{"formula": "Rh2Ir", "sg": "#141", "case": "(001) surface, film 11.4 angstroms in thickness", "xc": "GGA-PBEsol", "DOS within ~0.2 eV of EF [states/eV per atom]": 1.277}
{"formula": "Sn3Hf2Se10", "sg": "#12", "case": "two-dimensional structure, 2-layer", "xc": "SG4", "DOS within ~0.2 eV of EF [states/eV per atom]": 0.306}
{"formula": "Al2Ti6C", "sg": "#225", "case": "(111) surface, film 18.9 angstroms in thickness", "xc": "rev-vdW-DF2", "DOS within ~0.2 eV of EF [states/eV per atom]": 1.382, "spin polarisation near the Fermi level [%]": 0.21, "max. atomic spin moment ms [Bohr magnetons]": 0.412}
{"formula": "Sc3Pd2Zn3", "sg": "P-62m", "case": "(10-10) surface, 17.9 Å film", "xc": "r²SCAN", "DOS within ~0.2 eV of EF [states/eV per atom]": 0.718}
{"formula": "La3As2S", "sg": "#164", "case": "(10-10) surface, film 11.1 angstroms in thickness", "xc": "r2SCAN+SOC", "DOS within ~0.2 eV of EF [states/eV per atom]": 0.612}
{"formula": "PdSrP", "sg": "#109", "xc": "r2SCAN+SOC", "DOS within ~0.2 eV of EF [states/eV per atom]": 0.426}
{"formula": "BaNi2Si", "sg": "R-3m", "case": "(11-20) surface, 12.0 Å film", "xc": "r2SCAN+rVV10", "DOS within ~0.2 eV of EF [states/eV per atom]": 0.612}
{"formula": "MnTiSb", "sg": "#129", "xc": "GGA-PBEsol", "DOS within ~0.2 eV of EF [states/eV per atom]": 0.582, "G_VRH [GPa]": 48.36, "Hill Young's modulus EH [GPa]": 128.6, "elastic stiffness coefficient c11 [GPa]": 208.0, "elastic stiffness coefficient c12 [GPa]": 93.53, "elastic stiffness coefficient c13 [GPa]": 73.17}
{"formula": "Pd2TiZr", "sg": "#123", "case": "(110) surface, film 10.8 angstroms in thickness", "xc": "DFT-LDA", "DOS within ~0.2 eV of EF [states/eV per atom]": 1.128}
{"formula": "Mo2Nb6Hf", "sg": "#12", "case": "(100) surface, film 9.8 angstroms in thickness", "xc": "r²SCAN", "DOS within ~0.2 eV of EF [states/eV per atom]": 1.101}
{"formula": "GaNiPtRh", "sg": "#216", "case": "(110) surface, film 6.3 angstroms in thickness", "xc": "GGA-PBEsol", "DOS within ~0.2 eV of EF [states/eV per atom]": 1.091, "spin polarisation near the Fermi level [%]": -48.49, "max. atomic spin moment ms [Bohr magnetons]": 0.769}
{"formula": "Pt6Rh2Ru", "sg": "#12", "case": "(010) surface, film 7.7 angstroms in thickness", "xc": "HSE03", "DOS within ~0.2 eV of EF [states/eV per atom]": 1.100}